Calculated properties

Formula; Space group; Functional; Average N Bader charge [e]; Average H Bader charge [e]; Average Pt Bader charge [e]; Average C Bader charge [e]; Average I Bader charge [e]
C6H16I2N2Pt; C2/c; r2SCAN+rVV10; -1.01; 0.05; 0.29; 0.27; -0.35